Computed values

We ran r²SCAN on the WSi₂B₂(100) surface (Aea2) and found that its work function φ is 5.1 eV.
When KFeO₂ (R3) is calculated with r²SCAN, the magnetic moment per atom is 0.0 μB/atom.
When NaFeGa₄O₈ (Pm) is calculated with r²SCAN+U, the magnetic moment per atom is 0.0 μB/atom.
We ran PBEsol on Nb₅Mn₄Pd (C2/m) and found that its enthalpy of formation is -0.1 eV/atom.
When the BiCr₂O₅(010) surface (P2₁/c) is calculated with r²SCAN (remark: may be polar), the surface energy γ is 1.2 J m⁻².
We ran the learned potential PET-MAD, at its own relaxed structure and not DFT's on Ag₂PtZrO₅ (C2/m) and found that its volume after relaxation with a machine learning potential is 13.03 Å³ per atom, its MLFF-predicted E_form after MLFF relaxation is -1.413 eV/atom and its ΔE_MLIP vs. competing phases (all phases MLIP-relaxed) is 111 meV/atom.
When the FeNi₂Ge₂As(101) surface (Pnma) is calculated with r²SCAN, the surface energy γ is 1.4 J m⁻².
When IrV₂O₇ (Pa-3) is calculated with r²SCAN+rVV10, the enthalpy of formation is -2.0 eV/atom.